Computed values

wurtzite AlSb(10-10) surface in No. 186
functional: DFT (r2SCAN)
surface energy: 0.57 J/m2